DFT results

[ωB97X-D3(BJ)] activated complex through which SiH2(CH3)2 and BH3 exchange ligands in the gas phase to form SiH3CH3 and BH2CH3, reaction path with 2S+1 = 1: Si-C distance (breaking bond) = 2.00 Å, Si-C Mayer bond order (breaking bond) = 0.71, B-H distance (breaking bond) = 1.22 Å, B-H Mayer bond order (breaking bond) = 0.71, Si-H distance (forming bond) = 1.94 Å, Si-H Mayer bond order (forming bond) = 0.22
[HSE06 on r²SCAN geometries] amorphous ternary oxide containing indium and gallium in a mole ratio of 2 to 1, O atom (bonded to 3 In and 1 Ga; 2.53 Å from the defect) at an O vacancy holding one H (charge -1; as H on metal; the missing O was bonded to 2 In and 1 Ga; nearest metals Ga at 1.9 Å, In at 2.1 Å, In at 2.3 Å, In at 3.2 Å and Ga at 3.3 Å) (remark: such values missed their lab check; a learned potential made the glass; metals trap two of the electrons, and in HSE06 such forms are almost never as stable as charge +1): quadrupole coupling C_Q of ¹⁷O = 2.46 MHz
[DD-PBE0 on HSE06 geometries] 4H-SiC, pair made of scandium substituting for silicon and vanadium substituting for silicon, 4H structure, complex on a Si k-site and a second Si k-site, net charge +1, spin state S = 1/2, approximate point group C1: net spin on all the C atoms = 0.86 electrons, net spin on all the Sc atoms = 0.10 electrons, net spin on all the Si atoms = 0.04 electrons, net spin on all the V atoms = -0.01 electrons
[r²SCAN+rVV10] beta-Ga2O3(010) bearing 5.8 terminal OH/nm² and 5.8 bridging OH/nm², etch step *Ga + *OH + HCl(g) + H2O(g) → *Ga-Cl + H2O(g) + H2O(g) (HCl turning OH into H2O, with H2O as the proton's relay), cell area 1.37 nm²: length of the new Ga-Cl bond in the product = 2.31 Å
[r²SCAN on HSE06 geometries] zinc-blende GaP (F-43m), Mg on Ga's site next to a vacancy of P, charge -3, spin 1/2, about Cs symmetry, nucleus: P with 3 Ga at 2.33 to 2.34 Å and 1 Mg at 2.59 Å, 4.28 Å from the atom with the most spin, mean of 2 alike (remark: the isotropic part lacks core polarization): isotropic ³¹P hyperfine coupling a = 30.8 MHz, axial ³¹P hyperfine coupling b (A∥ = a + 2b) = 3.15 MHz
[DFT-r2SCAN] Ta on an interfacial Si site (coincidence interface, Si-terminated CoSi2(111) / β-Si3N4(0001)), substituting on the most open Si site, one solute atom per 0.49 nm², matched at 4:1 surface cells, rotated by 0°, Si3N4 strained by -1.2% and -1.2% (remark: not checked against measurements; an idealized interface, with no sites tried inside the Si3N4; depends on the coverage, as the cell is narrow): segregation energy from a substitutional site in bulk CoSi2 (negative if bound) = -0.01 eV
[rev-vdW-DF2] otherwise H-covered Si(110), band of the bend of SiH bonded to three Si (2 modes per cell) at the reacting site after the step Cl* + H* → HCl(g) (at two top atoms that face each other across a trough (Ge-Cl and Ge-H)), 1.3 nm² cell (remark: not checked against measurements; the product may have lower forms): infrared intensity (per cell, field normal to the surface) = 1.0 km/mol
[HSE06 ΔSCF on r²SCAN+rVV10 geometries] hydroxylated α-cristobalite SiO2(101) (single silanols, 4.9 OH/nm²), P atom (in C2H6O3P; bonded to 3 O, and to O of the surface) of the adsorbed product of the step O-H* + PO(OMe)3 → O-PO(OMe)2* + MeOH, adsorbate coverage of 0.61 per nm² (remark: its lab check passed, but had no case like this; the product may have lower forms): core-level P 2p3/2 binding energy (from the vacuum level of the adsorbate-free surface, calibrated to one measured line) = 140.36 eV